Calculated properties

| Compound | Space group | System | Theory | Remark | Result |
|---|---|---|---|---|---|
| PdAl4Si | R-3m | (11-20) surface, 8.5 Å film | r2SCAN | doubtful | electronic density of states near the Fermi level (within about 0.2 eV) 0.344 states/eV per atom |
| Ag1 Cu1 Sc1 Y1 | - | (110) surface slab, around 10 angstroms thick, outermost yttrium swapped out for lanthanum | HSE12 | - | electronic density of states near the Fermi level (within about 0.2 eV) 0.507 states/eV per atom |
| Ca3 Si4 Zn2(001) surface | C2/m, monoclinic | 16.2-Å-thick slab | r2SCAN | - | vacuum work function 4.2 eV |
| HfTi4C2N3 | C2/m | (001) surface, 19.3 Å film | r²SCAN+SOC | - | electronic density of states near the Fermi level (within about 0.2 eV) 0.316 states/eV per atom |